DFT results

Formula	Symmetry	System	Method	Remark	Result
In2Se	Cmcm	-	SOGGA	-	density of states N(E) averaged over approximately EF ± 0.2 eV 0.277 states/eV per atom
orthorhombic Hf2TaNbO8	Cmm2, No. 35	(100) surface plane, 10.2 Å thick film	HSE	doubtful: a label or description may not fit the structure that was computed	density of states N(E) averaged over approximately EF ± 0.2 eV 0.183 states/eV per atom
tetragonal Ti5WCo4	P4/mmm, No. 123	(110) surface plane, 6.4 Å thick film	r2SCAN+rVV10	-	density of states N(E) averaged over approximately EF ± 0.2 eV 0.848 states/eV per atom
Y2CoZn	Fm-3m	-	GGA-PBEsol	-	density of states N(E) averaged over approximately EF ± 0.2 eV 0.707 states/eV per atom; average band velocity magnitude at EF 4.303 10⁵ m/s; arithmetic mean of the Voigt and Reuss shear moduli 34.74 GPa; aggregate Young's modulus Y (VRH) 91.59 GPa; elastic stiffness c11 131.1 GPa; elastic stiffness c12 60.41 GPa